DFT results

We ran MACE-MPA-0 (machine-learned potential) on KNaLiLaI$_{6}$ in No. 146 and found that its enthalpy of formation is -1.55 eV/atom.
When S substituting for N in Ga6NP2As3 in Pm (1 in 4) is calculated with MS0 (remark: doubtful: it includes the strain energy of another functional's geometry), the ΔE$_{sub}$ is -1.87 eV.